r²SCAN predicts that Sr2Sb2O2Se3 in C2/m, no. 12 has a C11 of 60.9 GPa, a C12 of 29.9 GPa, a C13 of 26.2 GPa, a C22 of 101 GPa, a C23 of 20.4 GPa and a C33 of 80.4 GPa.
r²SCAN+U predicts that MnCrTi3(PO4)6 in P1, no. 1 has a C11 of 209 GPa, a C12 of 91.0 GPa, a C13 of 70.0 GPa, a C22 of 169 GPa, a C23 of 66.8 GPa and a C33 of 201 GPa.